DFT results

Calculations on the reaction Mo(PhEt)2* → Mo(cyclo[C(CHCH3)CHCHCHCHCH])(PhEt)* + H* on Mo(321) precovered with 9.0 NH per nm² (1.67 nm² cell, PhEt: ethylbenzene) with r²SCAN+rVV10//rev-vdW-DF2 (remark: the same calculation in rev-vdW-DF2 missed its lab check on clean surfaces' barriers; the layer rearranges into a higher form than its reference, and a lower one may exist; the search may have missed a lower arrangement of the layer; it binds differently on the clean surface) yield a change in transition-state energy from the clean surface, with both energies relative to the gas of 6.17 eV.
With RPBE//rev-vdW-DF2, we obtain for CH3CH(CH3)OH* decomposition to CH3CH(CH3)O* + H* over Ir(111) in the presence of coadsorbed ethylcyclopentadienyl (EtCp) at 1.9 nm⁻² (in-plane cell area 1.61 nm²) (remark: it binds differently on the clean surface; the clean surface's cell may differ in width) a change in transition-state energy from the clean surface, with both energies relative to the gas of 0.02 eV.